DFT results

crystal & space group & case & functional & result \\
\hline
AlCl3 & - & nanosheet, +1% equibiaxial in-plane strain & GGA-PBEsol & conduction band minimum below the vacuum level 2.3 eV \\
NbSn$_2$S$_3$Se$_3$ & #156 & -1.5% biaxial strain in the (0001) plane & DFT-LDA & electronic density of states at the Fermi level N(E$_F$) 0.282 states/eV per atom \\